Simulation summary

Compound; System; Functional; Reacting Si–Cl bond distance at the saddle point [Å]; Reacting Hf–O bond distance at the saddle point [Å]; Reacting Si–O bond distance at the saddle point [Å]; Reacting Hf–Cl bond distance at the saddle point [Å]
α-cristobalite SiO2(101) with 4.9 single silanols per nm²; "reaction O-[C3H9Si]* + HfCl4 → O-HfCl3* + [C3H9Si]Cl at a full inhibitor layer of (dimethylamino)trimethylsilane (bound by SiMe3(NMe2) + H* → SiC3H9* + C2H7N; 2.5 per nm²), less one molecule per cell,, 1.63 nm² cell"; r2SCAN+rVV10; 2.64; 2.20; 2.38; 2.42